Simulation summary

## amorphous Al2O3 with an amorphous ZrO2 overlayer, Al atom (bonded to 4 O at 1.82 to 2.05 Å; 1.8 Å from the defect's centre; 0.1 Å into the amorphous Al2O3 from the interface) at an O vacancy (charge 0; 0.6 Å into the amorphous ZrO2 from the interface) in a stack
r²SCAN ΔSCF on HSE06 geometries results
remark: atoms' shifts narrowly missed their lab check; one small model of the interface; the frozen core made Al's shifts 12% off in test molecules
EB − ⟨EB⟩ for Al 2p (average taken inside the amorphous Al2O3 without the defect): -0.27 eV

## non-crystalline Ga-Zn oxide of metal composition Ga:Zn = 1:1, O atom (bonded to 1 Ga and 2 Zn; to 2 Ga and 2 Zn without the defect; 2.00 Å from the defect) at interstitial H (charge +1; as a hydroxyl; nearest metals Zn at 2.4 Å, Zn at 2.4 Å, Zn at 2.5 Å, Ga at 2.6 Å and Ga at 2.7 Å)
DFT (r2SCAN) results
remark: such values missed their lab check; a learned potential made the glass; includes a lasting rearrangement of the glass; the sign means little, as η is near 1
¹⁷O quadrupolar coupling constant C_Q: -2.89 MHz
EFG tensor asymmetry: 0.91

## hexagonal germanium(IV) oxide, oxygen-site vacancy (V_O), charge +1, spin 1/2, about C1 symmetry, nucleus: O with 2 Ge at 1.74 to 1.76 Å, 1.76 Å from the atom with the most spin
r²SCAN on HSE06 geometries results
remark: this charge is never the stable one; in a test radical the isotropic part was over 25% off the all-electron value
¹⁷O Fermi contact term: -82.5 MHz
A_dip(¹⁷O) (A∥ = A_iso + 2A_dip): -12.6 MHz

## Ca5Pd2 in C2/c, r2SCAN structure, axes b < c < a
hybrid DFT (HSE06) results
average Fermi velocity: 5.23 ×10⁵ m/s

## aluminium nitride (AlN), boron–vacancy complex (B_Al–V_Al), charge 0, spin 3/2, about C1 symmetry, nucleus: N with 3 Al at 1.86 to 1.88 Å, 3.51 Å from the atom with the most spin
hybrid DFT (HSE06) results
¹⁴N isotropic hyperfine coupling constant: 10.4 MHz
nitrogen-14 anisotropic hyperfine parameter (A∥ − a)/2: 10.9 MHz
CQ(¹⁴N): 4.75 MHz
asymmetry parameter of the electric-field-gradient (EFG) tensor: 0.02
net spin within the atom's Voronoi cell: 0.717 electrons
l = 0 projected spin population in the atom's PAW sphere: 0.020 electrons

## the aqueous cleavage of the Si-O bond of Si(CH3)(OH)2-OSi(OH)3 (a cluster model of a low-k organosilicate) by water, 3 further explicit waters, in pure water, associative path
B3LYP-D4/C-PCM results
remark: this method missed its lab check
free energy rise between the two structures that determine the ωB97M-V barrier (25 °C): 98.6 kJ mol⁻¹

## elementary step BH2* + * → BH* + H* on Ru(0001)
rev-vdW-DF2 results
remark: not checked against measurements
surface reaction energy ΔE, each adsorbate in its own cell: -0.04 eV

## rutile tin(IV) oxide in P4_2/mnm, palladium interstitial defect (Pd_i), with the pure elements as reservoirs
rev-vdW-DF2 with HSE06 band edges results
remark: a lower state may be missing; not checked against measurements
midgap formation energy: 2.46 eV
stable charge state q at midgap EF: 2 e

## polar orthorhombic zirconium(IV) oxide, rhenium incorporated on the zirconium sublattice (Re_Zr)
hybrid DFT (HSE06) results
remark: a further charge may be stable
maximum stable charge state, q_max: 3 e
minimum stable charge state: -3 e

## bare Si0.5Ge0.5(100), with buckled dimers (p(2×2)), C atom (bonded to H and 2 C) of intact adsorbed hexafluoroacetylacetone (enol), coverage 0.82 per nm²
PBEsol ΔSCF on r²SCAN+rVV10 geometries results
remark: its lab check passed, but had no case like this; one random arrangement of the alloy; less sure, as electrons probably drifted into a level that the hole pulls down
C 1s core-level binding energy (CLBE, from the surface's pre-adsorption vacuum level, aligned to one measured peak): 289.54 eV

## V_O in a-In-Zn-O (In:Zn = 2:1), 168-atom sample no. 8, Fermi level at the conduction band minimum, against ½O2
DFT (r2SCAN) results
remark: a learned potential made the glass; not checked against measurements; corrected for the glass's own relaxation
formation plus migration energy for long-range diffusion, from the lowest-energy site, charge state +2: 2.49 eV

## gas-phase reaction HfCpCl3 + Si(OSiH3)3 → HfCpCl2 + SiCl(OSiH3)3, second reactant: a molecular model of an E′ centre, which is a threefold Si with an unpaired electron; surface modeled: silica
ωB97X-D3(BJ) results
ΔS_rxn at 298 K and 1 bar: -6.0 J/(mol K)
change in zero-point energy on reaction: 2.4 kJ mol⁻¹

## bare Si(001)-(2×1) surface, biaxial strain +1.5%, reaction Ga (adatom) + Si (top layer) → Ga (top layer) + Si (adatom) (incorporation of an adatom), 2.44 nm² cell
HSE06-D3(BJ)//r²SCAN+rVV10 results
remark: not checked against measurements
incorporation energy ΔE (exothermic negative): 0.05 eV

## titanium diboride (TiB2) in P6/mmm, nickel diffusion by exchange with a vacancy, on Ti's site, paired with a vacancy of Ti
DFT (r2SCAN) results
remark: not checked against measurements; may not be converged with the cell's size
Eb(solute–vacancy), with Eb > 0 for attraction: 0.04 eV

## fluorinated α-Al2O3(0001), θ(F) = 15.3 nm⁻², reaction Al(hfac)3* → Al vacancy + Al(hfac)3(g) at a top Al atom (originally bonded to 3 O and 3 F), 1.37 nm² cell
RPBE//r²SCAN+rVV10 results
remark: not checked against measurements
energy cost of releasing the etch product from the surface into the gas phase: -0.81 eV

## aqueous [Cu(C10H12N2O8)(H2O)]³⁻ ion, distorted trigonal bipyramidal, singlet, ligand bound by 2 amine N and 2 carboxyl O; ligand, in any protonation state: ethylenediaminetetraacetate
B3LYP-D4/C-PCM with no outer waters results
bond length r(O-H) at the H bearing the most positive charge: 0.993 Å
ZPE correction: 681.2 kJ mol⁻¹
CN of Cu: 5

## Re(0001) + 3.8 Br nm⁻² (terrace), etch step *ReBr2 + *Br → ReBr3(g) (the Re is an adatom, and takes Br from the terrace), 1.05 nm² cell
RPBE//r²SCAN+rVV10 results
remark: not checked against measurements; other bonds change too; the open-shell product is less sure
reaction energy including product desorption: 4.26 eV
reaction energy of the product desorption step: 3.36 eV
desorption energy of the gaseous product from its lowest adsorbed form found: 3.84 eV

## conversion of adsorbed CH3CH and adsorbed oxygen into adsorbed CH2CH and adsorbed OH on Co(0001)
r²SCAN+rVV10//rev-vdW-DF2 results
remark: the same calculation in rev-vdW-DF2 missed its lab check
energy barrier measured from the isolated adsorbed reactants: 1.13 eV

## reaction CN* → C* + N* on Si-terminated MnP-type RhSi(011) (axes b < a < c)
rev-vdW-DF2 results
remark: not checked against measurements
surface reaction energy ΔE, each adsorbate in its own cell: 1.93 eV

## fluorinated hexagonal La2O3(0001), with 15.0 F per nm², band of the skeletal bend at La bonded to five F and three O (mixed with the antisymmetric La-F stretch of F bonded to three La; skeletal bend at La bonded to six F and two O; the lower in wavenumber of 2 such; one mode per cell), 1.2 nm² cell
rev-vdW-DF2 results
remark: such values missed their lab check in r2SCAN+rVV10; one of several forms of this termination
harmonic frequency: 432 cm^-1

## surface decomposition of SiCl3CH3* to SiCl2CH3* + Cl* on the Si termination of Mo3Si(110)
harmonic transition-state theory on r²SCAN+rVV10//rev-vdW-DF2 results
remark: the same calculation in rev-vdW-DF2 missed its lab check on barriers
log10 of the forward rate constant in s⁻¹ at 200 °C: 7.4
log10 of the forward rate constant in s⁻¹ at 300 °C: 8.1
log10 of the forward rate constant in s⁻¹ at 400 °C: 8.7
base-10 logarithm of the per-site reverse rate constant in s⁻¹ at 300 °C and unit coverages: 2.0
log₁₀ of the surface reaction probability per collision from the gas phase at 300 °C: -3.9

## (2×1)-reconstructed silicon (100) surface with one chlorine atom bonded to each dimer atom, one impact of a neutral 25 eV Ar atom, incident along the normal, on a line that passes 1.91 Å from Si 1.2 Å below the top and 0.14 Å from Si 2.5 Å below the top, slab at 0 K, at the moment of the greatest force on the projectile
DFT (r2SCAN) results
remark: not checked against measurements; one trajectory, not a mean
potential energy referenced to the undisturbed surface and a distant projectile: 13.94 eV

## gas-phase dissociative ionization e⁻ + Me2NNH2 → (CH3)2NNH + H⁺ + 2 e⁻, parent molecule: 1,1-dimethylhydrazine
r²SCAN-D4//ωB97X-D3(BJ) results
thermochemical threshold at 0 K: 16.77 eV

## NiAl(110) (clean surface), surface Al atom (bonded to 6 Ni and 2 Al, and to N of the adsorbate; 0.2 Å above the adsorbate-free surface's top heavy atom) beside intact adsorbed MeNH2, coverage 1.08 per nm²
r²SCAN on r²SCAN+rVV10 geometries results
initial-state Bader charge of Al (no core hole): 1.76 e
Q_Bader of Al (final state, incl. core-hole charge): 0.35 e

## the sublimation ZnCl2(s) → ZnCl2(g), framework structure, space group P21/c, 12 formula units per primitive cell
r²SCAN+rVV10//rev-vdW-DF2 results
remark: the same calculation in rev-vdW-DF2 missed its lab check on differences between like compounds
sublimation energy at 0 K without ZPE: 155.8 kJ mol⁻¹
ΔH_subl at T = 298 K: 152.3 kJ mol⁻¹

## Al2Ca in Fd-3m, aluminum self-interstitial (Al_i)
DFT (r2SCAN) results
remark: not checked against measurements
effective energy of formation of the defect at 300 °C, stoichiometric crystal: 3.02 eV

## wurtzite AlN co-doped with Mg (16.7% of cation sites) and Si (16.7% of cation sites), stress-free, one quasi-random Al32Mg8Si8N48 cell
DFT (r2SCAN) results
remark: not checked against measurements
a: 3.120 Å
c-axis lattice constant: 4.991 Å

## non-crystalline In–Ga–Zn oxide with [In]:[Ga]:[Zn] = 4:2:3, In atom (bonded to 5 O; 3.12 Å from the defect) at interstitial H (charge -1; as H on metal; nearest metals Zn at 1.7 Å, In at 2.0 Å, Ga at 2.5 Å, Zn at 3.0 Å and In at 3.1 Å)
LAK on r²SCAN geometries results
remark: such values missed their lab check, which had only other elements; a learned potential made the glass; usually not the lowest form at this charge; includes a lasting rearrangement of the glass
indium-115 quadrupolar coupling C_Q: 171 MHz

## electron-impact cracking of SiF2Cl2 gas to SiF2Cl⁺ + Cl + 2e⁻
PBE0-D3(BJ)//ωB97X-D3(BJ) results
remark: not checked against measurements
thermochemical threshold at 0 K: 13.47 eV

## GaN(10-10) with NH2 and H coadsorbed one per site on all first-layer Ga and N atoms respectively, band of the antisymmetric Ga-N stretch of NH bonded to three Ga (mixed with the skeletal bend at NH bonded to three Ga; skeletal bend at Ga bonded to four N; 11 modes per cell), 1.0 nm² cell
DFT (PBEsol) results
remark: not checked against measurements; less sure, as it couples to atoms that were held; rough, from few k-points
per-cell infrared absorption intensity summed over x and y in the surface plane: 750 km/mol

## Pbca HfO2 doped with 3.12% Sn on the cation sublattice plus 1.56% uncompensated vacancies on the O sublattice, stress-free, one quasi-random Hf31SnO63 cell
DFT (PBEsol) results
remark: not checked against measurements
pseudocubic short-axis length: 4.982 Å
second-longest pseudocubic lattice parameter: 5.059 Å
longest edge of the pseudocubic cell: 5.226 Å

## interstitial Mo in amorphous Ga2O3, charge +3, Fermi level at mid-gap, mean over cells' lowest sites
HSE06 on r²SCAN geometries results
remark: not checked against measurements; a learned potential made the glass; an electronic state is unsure
solution energy relative to a free Mo atom: -8.13 eV